When the (001) face of In4Ba9 (#87) is calculated with r2SCAN, the vacuum work function is 2.54 eV.